orthorhombic Al4PtRh3 (Pmmm, No. 47) by SevenNet-0 (machine-learned potential) (remark: doubtful: it relaxed to a cell whose proportions differ from the given one's by over 8%) -> bulk modulus B 198 GPa